Simulation summary

crystal & symmetry & functional & result & lab value \\
\hline
LiCuCo4O8 & No. 216 & r2SCAN & crystal density 5.68 g/cm3; cohesion energy 4.73 eV/atom; density of states at the Fermi level 0.515 per eV per atom & - \\
Cr2O3F & No. 1 & r2SCAN+U & formation energy per atom -2.34 eV/atom & - \\
PbI2 & No. 1 & PBE & magnetization M 0.00 μB/atom & - \\
TlYBr4 & P2/c & an optimally tuned hybrid (PBE-based) & tuned amount of Fock exchange in the short range 43.5 %; spread of the Wannier function used for tuning 3.51 Å² & - \\
CsAgB2Se4 & No. 46 & r2SCAN+rVV10 & magnetization M 0.00 μB/atom & - \\
Sr2FeOsO6 & No. 2 & r2SCAN & calculated smallest direct gap 1.02 eV & - \\
Mo9P & No. 139 & PBE & volume 17.2 Å3/atom & - \\
Rb2Ni3S4 & No. 69 & r2SCAN+rVV10 & crystal density 4.06 g/cm3; formation energy with respect to competing phases -79 meV per atom; cohesion energy 4.07 eV/atom & - \\
Co3Se2 & No. 5 & r2SCAN & volume 16.3 Å3/atom & - \\
Nb4C3 & No. 221 & r2SCAN & calculated band gap 0.00 eV & - \\
K2TiO3 & Cmcm & r2SCAN & G-modulus 28 GPa; modulus of elasticity 73 GPa & - \\
Ag2BaTiS4 & No. 70 & PBE & volume 24.1 Å3/atom & - \\
AgTaCl7 & No. 2 & r2SCAN+rVV10 & calculated band gap 0.75 eV & - \\
K2S2O7 & No. 1 & HSE06 & calculated smallest direct gap 7.18 eV; crystal density 2.24 g/cm3 & K2S2O7 (monoclinic, C2/c): density = 2.512 g/cm³ \\
Na2YSbS4 & P2/m & r2SCAN & volume 22.8 Å3/atom & - \\
CsFeO2 & P212121 & r2SCAN+U & energetic preference for ferromagnetism over the lowest-lying alternative ordering -349 meV per magnetic atom & - \\